compound  symmetry  case  functional  remark  result
bct tin  I4/mmm  (001) slab, 21.9 Å film  HSE06  -  D(E) averaged from about 0.2 eV below to about 0.2 eV above E$_F$ 0.448 states/eV per atom
Ti3Cu2In3  P-62m  -  PBEsol  -  D(E) averaged from about 0.4 eV below to about 0.4 eV above E$_F$ 0.827 states/eV per atom; spin polarization near the Fermi level -0.66 %; largest atomic spin magnetic moment 0.018 μ_B
In6N3PAs2  P31m  -  PET-OMAD-S (machine-learned potential)  -  elastic constant C$_{44}$ 20.67 GPa; ν (Hill average) 0.343; empirical Vickers hardness estimate 4.149 GPa; polycrystalline P-wave velocity 4.373 km/s; polycrystalline shear wave velocity 2.136 km/s; Debye characteristic temperature from elastic data 259.1 K
Cu6SnO8  Fm-3m  neutral Cu vacancy, 30-atom cell  PBEsol+D3(BJ)  -  D(E) averaged from about 0.4 eV below to about 0.4 eV above E$_F$ 0.431 states/eV per atom
Al$_2$IrLa  R3m  nickel-on-aluminum substitution (site 2 of 2), 1 in 16  LDA  -  D(E) averaged from about 0.4 eV below to about 0.4 eV above E$_F$ 0.664 states/eV per atom
AlCaF$_6$  Fm$\bar{3}$m  -  r2SCAN  -  cell volume per atom 16.5 Å^3/atom
beta-LiSn  I41/amd  neutral Sn vacancy (site 2 of 2), 24-atom cell  MGGAC  -  D(E) averaged from about 0.4 eV below to about 0.4 eV above E$_F$ 0.245 states/eV per atom
infinite-layer SrCuO2  P4/mmm  Ce substituting for Sr, 1 in 8  r2SCAN+D3(BJ)  doubtful  D(E) averaged from about 0.4 eV below to about 0.4 eV above E$_F$ 0.261 states/eV per atom